CrRu2 (C2/m), (001) surface, 12.0 Å film / BEEF-vdW / net spin moment: 0.28 μ_B/atom
FeCuAl(100) slab (No. 129), t_film = 7.3 Å / rVV10 / net spin moment: 0.78 μ_B/atom
MgMnF4(001) slab (No. 15), t_film = 5.5 Å / r²SCAN+rVV10 / net spin moment: 0.83 μ_B/atom
Fe4Co3 (R-3m), (0001) surface, 17.0 Å film / r2SCAN meta-GGA / net spin moment: 2.43 μ_B/atom
ZrAuCu, (100)-cut slab, ~8 Å thick, outermost Au replaced by Pt / HSE06 hybrid DFT (remark: doubtful) / net spin moment: 0.16 μ_B/atom
RhNi4 (I4/mmm), (110) surface, 5.4 Å film / r2SCAN meta-GGA / net spin moment: 0.82 μ_B/atom
FeCoSb4(110) slab (No. 10), t_film = 8.4 Å / GGA-PBEsol (remark: doubtful) / net spin moment: 0.06 μ_B/atom
WCo5Pt6 (No. 65) / GGA-PBEsol / net spin moment: 0.74 μ_B/atom
delta-Mn2GeO4 / GGA-PBEsol (remark: not the ground state) / net spin moment: 1.42 μ_B/atom
WRh2Co, (100) film, about 8 Å thick ({0001} on the underlying hexagonal axes), with Mo for the outermost Co / HISS / net spin moment: 0.30 μ_B/atom
Co2Cu5(100) slab (No. 12), t_film = 8.2 Å / HSE06 hybrid DFT / net spin moment: 0.58 μ_B/atom
V3PO7(11-20) slab (No. 160), t_film = 12.0 Å / HISS / net spin moment: 0.55 μ_B/atom
BaSrLa2Co4O10 (I4/mmm) / HSE06 hybrid DFT (remark: doubtful: the run may have ended in a false, metastable or unconverged electronic or spin state) / net spin moment: 0.56 μ_B/atom
Mn2AlSi(110) slab (No. 123), t_film = 6.1 Å / HSE06 hybrid DFT / net spin moment: 1.76 μ_B/atom
MnAgAl2(110) slab (No. 123), t_film = 3.9 Å / HSE06 hybrid DFT / net spin moment: 0.96 μ_B/atom
MnZn2N3 (No. 36) / HSE03 (remark: not the ground state) / net spin moment: 0.33 μ_B/atom